We ran HISS on Re3N (P-6m2) and found that its lowest optical phonon at the zone centre (negative if imaginary) is 140.9 cm⁻¹.